{"compound": "orthorhombic manganese metastannate", "space_group": "Pnma", "method": "hybrid DFT (HSE06)", "magnitude of the largest Mn magnetic moment within atomic spheres [μB]": 4.21}